DFT results

compound	space group	case	functional	remark	result	measured
SnHgCu2SeTe3	No. 40	-	PET-OMat-S (machine-learned potential)	without LO-TO splitting	highest Γ-point phonon frequency 192 cm^-1	-
Al3Zn2AuY3	No. 189	-	MS-B86bl	-	computed band gap E_g 0.00 eV	-
ZrPt2Mg	P42/mmc	-	DFT-r2SCAN	-	volume 17.4 Å^3/atom	-
Mg5Zn3	Cmmm	-	PET-MAD-S 1.6 (machine-learned potential)	-	volume 18.5 Å^3/atom	-
Ta5W4Mo	P4/mmm	-	EAM (force field)	-	volume 16.8 Å^3/atom	-
Sn6Cu3Ag2Pd	No. 156	under uniaxial strain of +2% in the [0001] direction	DFT-r2SCAN	-	electronic DOS in a window of about ±0.4 eV centered on the Fermi energy 0.351 states/eV per atom; energy relative to the unstrained structure 2.498 meV/atom; σ (uniaxial, tension positive) 2.074 GPa	-
InSiTe3	-	sheet, +3% biaxial strain in its plane	TASK	-	electron affinity (EA) 4.26 eV	-
CrW2Se4Te2	No. 156	at a pressure of 8 GPa	r2SCAN+rVV10	-	ΔV/V_0 -11.82 %	-
SnPb2SeTe2	No. 71	-	DFT-PBEsol	-	enthalpy of formation -0.38 eV/atom	-
CrTlIO6	No. 5	parallel spin configuration	DFT-r2SCAN	-	largest on-site spin moment 2.036 Bohr magnetons	-
CrAuS2	No. 13	-	DFT-PBEsol	not the ground state	mass per unit volume 7.256 g/cm³; avg. NN distance r_NN 2.321 Å; cell parameter a 6.911 Å; lattice constant b 3.482 Å; lattice parameter c 6.028 Å; β (conventional cell) 98.94 deg	-
Hf3NbC2Si2	P3m1	+4.5% uniaxial strain along [1-100]	optB86b-vdW	-	computed band gap E_g 0.00 eV	-
MgHfTiO5	Cmc21	-	DFT-r2SCAN	doubtful	CBM effective mass 2.64 m_e	-
MgMnRu4Ga2	Immm	-	DFT-r2SCAN	-	net magnetic moment μ 0.18 Bohr magnetons per atom	-
CoNi3	P-6m2	+1% biaxial strain in the (0001) plane	DFT-HSE06	-	spin polarization near E_F -55.09 %; largest on-site spin moment 2.152 Bohr magnetons	unstrained CoNi3 (Fm-3m): ordered moment 1.9 μB (for Co, neutron diffraction)
HgAu2SiS3Se	No. 8	-	DFT-r2SCAN	-	wavenumber of the lowest-lying optical phonon at the Brillouin zone centre (negative if imaginary) 17.18 cm^-1	-
Cd2GeSiP4	I-4	on the lattice of Pb2GeSiP4	LAK	-	electronic DOS in a window of about ±0.2 eV centered on the Fermi energy 0.050 states/eV per atom	-
Ta4Zr2TiHfGe4	No. 99	under uniaxial strain of -2% in the [100] direction	DFT-r2SCAN	-	lattice parameter c 14.70 Å; mass per unit volume 10.87 g/cm³; avg. NN distance r_NN 2.739 Å; minimum first-shell coordination distance d_min of Hf 2.787 Å; d_max from Hf to its first coordination shell 2.799 Å; average strain perpendicular to the loading direction 0.860 %	-
TiInTlKCl6	No. 146	+1% biaxial strain parallel to (11-20)	DFT-HSE06	-	net magnetic moment μ 0.10 Bohr magnetons per atom	-
GaCo3Ru2	No. 65	-	vdW-DF-cx	-	net magnetic moment μ 0.45 Bohr magnetons per atom	-
Zn2LaGeC	No. 63	-0.8% biaxial strain parallel to (001)	DFT-PBEsol	-	volume 16.9 Å^3/atom	-
ZrLa2O2	No. 139	-	MS1	-	electronic DOS in a window of about ±0.2 eV centered on the Fermi energy 1.476 states/eV per atom	-
Cd3STe2	No. 44	-2% biaxial strain parallel to (001)	DFT-PBEsol	-	CBM effective mass 0.07 m_e	-
α-Fe2O3	R-3c	+1.12% shear strain between [11-20] and [0001]	DFT-PBEsol	-	net magnetic moment μ 0.40 Bohr magnetons per atom	unstrained Fe2O3 (α (hematite), R-3c): saturation moment per atom 0.002 μB (in a saturating field, along perpendicular to [111], weak ferromagnetic moment of canted antiferromagnet)